1. SrAuAs (P63/mmc): r²SCAN+rVV10 ΔEf -1.1 eV/atom
2. LiMnC (Pbcm): r²SCAN ΔEf 0.0 eV/atom
3. tetragonal Ti2Zn3Sn (I4_1md, No. 109): r²SCAN ΔEf -0.3 eV/atom
4. Sm2MnCo3Si4 (P-4m2): r²SCAN ΔEf -0.7 eV/atom
5. orthorhombic LaAsTe (Pnma, No. 62): r²SCAN+rVV10 ΔEf -1.5 eV/atom
6. tetragonal ZnPd2SiO5 (I4_1/a, No. 88): r²SCAN ΔEf -1.4 eV/atom
7. triclinic CrSnSeO4 (P1, No. 1): r²SCAN+U+rVV10 ΔEf -1.6 eV/atom
8. monoclinic ArSe2 (C2/c, No. 15): r²SCAN+rVV10 ΔEf 0.0 eV/atom
9. MnFeSi2 (P21), no spin: r²SCAN ΔEf -0.2 eV/atom
10. rhombohedral SnSbTe (R-3m, No. 166): r²SCAN+rVV10 ΔEf -0.1 eV/atom
11. trigonal NiAuB (P-3m1, No. 164): r²SCAN ΔEf 0.2 eV/atom
12. tetragonal U4Co4AlGe (P-4, No. 81): r²SCAN ΔEf -0.2 eV/atom
13. rhombohedral Li7Mn9Rh7O32 (R3m, No. 160): HSE06 ΔEf -1.6 eV/atom
14. monoclinic AgFe3S5 (P2_1, No. 4): r²SCAN ΔEf -0.5 eV/atom
15. monoclinic K4FeTe3 (P2_1/m, No. 11): r²SCAN ΔEf -1.0 eV/atom
16. monoclinic TiO2(CO2) (C2, No. 5): r²SCAN+rVV10 ΔEf -2.3 eV/atom
17. trigonal V3Mn2Fe (P-3m1, No. 164): GGA-PBEsol ΔEf -0.2 eV/atom
18. monoclinic LaAu3O6 (P2_1/c, No. 14): r²SCAN ΔEf -1.2 eV/atom
19. Hf6Zr2C (P-3m1): r²SCAN ΔEf -0.2 eV/atom
20. monoclinic GaRuO4 (P2/c, No. 13): r²SCAN ΔEf -1.4 eV/atom
21. tetragonal Mn2Ti3N5 (P4/mmm, No. 123): r²SCAN ΔEf -1.4 eV/atom
22. tetragonal NaRu2O4F2 (P4_2/mnm, No. 136): r²SCAN ΔEf -1.5 eV/atom
23. orthorhombic LaRhB (Amm2, No. 38): r²SCAN ΔEf -0.7 eV/atom
24. triclinic ordered AlTe0.5S2.5 (P1, No. 1): r²SCAN+rVV10 ΔEf -0.7 eV/atom
25. tetragonal Ti9Mn9Al2 (P4_2/m, No. 84): GGA-PBEsol ΔEf -0.3 eV/atom
26. orthorhombic AlHf2O3 (Pmma, No. 51): r²SCAN ΔEf -2.9 eV/atom
27. monoclinic MgGe2Se5 (Cc, No. 9): r²SCAN+rVV10 ΔEf -0.4 eV/atom
28. Hf2VN4 (Pnma): r²SCAN+rVV10 ΔEf -1.6 eV/atom
29. hexagonal Al2S3 (P6_3mc, No. 186), no spin: r²SCAN+rVV10 ΔEf -1.2 eV/atom; vs experiment: Al2S3 (P61): formation enthalpy = -172.9 kcal/mol (298 K, combustion microbomb calorimetry)
30. hexagonal Na3FeSc2Ir2O9 (P6_3/mmc, No. 194): r²SCAN ΔEf -2.1 eV/atom
31. InAl4N5 (Cc): HSE06 ΔEf -1.2 eV/atom
32. orthorhombic Ba3RuO5 (Immm, No. 71): r²SCAN ΔEf -2.4 eV/atom